Calculated properties

Task: estimate the DFT (PBEsol) result for TaMoCo₂ in Cmmm, no. 65 (+1.2% [001]/[100] shear strain) (remark: doubtful: the k-mesh, or the interpolation on it, may be too coarse).
Answer: density of electronic states g(E) within roughly 0.2 eV on either side of the Fermi level 0.933 states/eV per atom and average Fermi velocity 3.947 10⁵ m/s

Task: estimate the DFT (PBEsol) result for BaTiO₂Te in I4mm, no. 107.
Answer: density of electronic states g(E) within roughly 0.2 eV on either side of the Fermi level 0.302 states/eV per atom